DFT results

We ran ωB97M-V//r2SCAN+rVV10 on the reaction O-H* + Ru(C6H6)(chd) → O-Ru(C6H6)(chd·H)* (Ru(C6H6)(chd) = (benzene)(1,3-cyclohexadiene)ruthenium) at a full inhibitor layer of bis(dimethylamino)dimethylsilane (bound by SiMe2(NMe2)2 + H* → SiC4H12N* + C2H7N; 0.7 per nm²) on methylated amorphous SiO2 (a model of SiOCH), with 2.8 Si-CH3 and 1.4 OH per nm² (1.45 nm² cell) (remark: not checked against measurements; one patch of a glass that a learned potential made; the slab may have a lower form) and found that its reaction energy before product desorption, relative to the separated reactants is -0.30 eV.
When the decomposition of surface-bound RhCl(PF3)2 to surface-bound Rh(PF3)2 and Cl on Rh(111) with 6.4 coadsorbed CH3 per nm² (1.57 nm² cell) is calculated with harmonic transition-state theory on RPBE//rev-vdW-DF2 (remark: the saddle has no imaginary mode on a rigid slab; may be too fast, as any rise to the separated fragments isn't counted), the log10 k_fwd (s⁻¹) at 200 °C is 10.3, the log10 k_fwd (s⁻¹) at 300 °C is 10.8, the log10 k_fwd (s⁻¹) at 400 °C is 11.1 and the log10 of the reactive sticking coefficient at 300 °C, neglecting site blocking by the layer is -3.9.
When a C atom (bonded to 3 H and N; one of 2 alike) of intact adsorbed SiMe3(NMe2) on HfO2 (amorphous, 6.7 surface F per nm²) (coverage 0.84 per nm²) is calculated with HSE06 ΔSCF on r2SCAN+rVV10 geometries (remark: not checked against measurements; one small patch, and a learned potential made the glass; the surface is metastable, as it has a lower form), the ΔBE(C 1s) vs. C bonded to 3 H and 1 N in Me3SiNMe2(g) is 0.27 eV.
We ran PBEsol ΔSCF on r2SCAN+rVV10 geometries on a Cl atom (in Cl2MoO; bonded to Mo; Cl-Mo 2.32 Å) of reacted MoOCl4 (split into Cl2MoO (on Si) and 2 × Cl (on Si)) on clean (100) surface of silicon with p(2×2) ordering of buckled dimers (coverage 0.85 per nm²) (remark: its lab check passed, but had no case like this; other products may be lower; less sure, as electrons probably drifted into a level that the hole pulls down) and found that its Cl 2p3/2 binding energy (referenced to the vacuum level of the adsorbate-free surface, calibrated to one measured line) is 204.26 eV.